Calculated properties

formula; symmetry; system; method; remark; result
In3Ga2As2Bi3; R3m; -; AM05; doubtful: it includes the strain energy of another functional's geometry; formation enthalpy -0.04 eV/atom
CuAlW2O8; No. 15; -; PET-MAD-S 1.6 (machine-learned potential); -; V/N 10.4 Å³/atom
Mg2Zn4Se3S2Te; No. 1; -; SOGGA; doubtful: it includes the strain energy of another functional's geometry; excess enthalpy over a mechanical mixture of P3 Mg2Zn4S5Te and P3 Mg2Zn4Se5Te 5.838 meV/atom
Ba2MgCdZn2Se6; C2/m; +0.8% biaxial strain in the (010) plane; DFT-r2SCAN; -; "maximum first-shell bond length around zinc 2.510 Å; strain along the (010) plane normal -0.460 %"
SrMg5Te6; No. 12; -; B1WC; -; calculated lowest direct bandgap 2.231 eV
ZnRh2Pt; No. 139; -; r2SCAN+SOC; -; V/N 14.0 Å³/atom
Ag2Al7; No. 162; -; EAM (force field); -; V/N 16.7 Å³/atom
Nb2BC; Amm2; on the lattice of V2BC; DFT-HSE06; without LO-TO splitting; highest phonon wavenumber at q = 0 (without LO–TO splitting) 843 cm^-1
InBN2; No. 115; -1.5% (110) biaxial strain; DFT-PBEsol; -; "lowest zone-centre optic mode frequency (negative when imaginary) 244.2 cm^-1; isotropic average of the lattice thermal conductivity tensor at 300 K 42.54 W/m·K; in-plane (⊥ c) lattice thermal conductivity at 300 K 45.72 W/m·K; lattice thermal conductivity parallel to c (300 K) 36.18 W/m·K; average κL at 300 K (isotopically pure) 42.95 W/m·K"
Li2AgCl3; Immm; -; BEEF-vdW; -; formation enthalpy -1.43 eV/atom
CaGa2S3Se; No. 1; -; DFT-r2SCAN; -; "crystal density 3.465 g/cc; average nearest-neighbor distance ⟨dNN⟩ 2.368 Å; unit-cell parameter a 6.099 Å; b lattice parameter 6.109 Å; unit-cell edge length c 6.184 Å; average distance from the Ca site to its 4 nearest neighbors 2.858 Å"
Ta2Nb2Pt; No. 8; uniaxial strain ∥ [010]: +2.4%; HISS; -; V/N 17.4 Å³/atom
Ni5In; P-62m; -; DFT-PBEsol; -; K0 184 GPa
MgTl2Cl4; C2/m; -; DFT-PBEsol; -; K0 18 GPa
MgYCu2; No. 225; -; HISS; without LO-TO splitting; highest phonon wavenumber at q = 0 (without LO–TO splitting) 230 cm^-1
Mg4TaNbN6; No. 8; at 2.5 gigapascals; DD-RSH-CAM; -; calculated lowest direct bandgap 3.403 eV